DFT results

- amorphous InGaZnO4 of low density (4.75 g/cm³), O atom (neighbours Zn at 1.99 Å (which has 4 O), Zn at 2.12 Å (4 O), In at 2.13 Å (3 O), In at 2.19 Å (5 O); 2.62 Å from the defect) at an O vacancy (charge +1; the missing O was bonded to 3 In and 1 Ga; nearest metals In at 2.3 Å, Ga at 2.3 Å, In at 2.4 Å, In at 2.5 Å and In at 3.6 Å): LAK on r2SCAN geometries (remark: a learned potential made the glass; this form is never the stable one in HSE06) s-orbital spin population in the atom's PAW sphere 0.004 electrons, p-projected spin density integrated over the atomic PAW sphere 0.053 electrons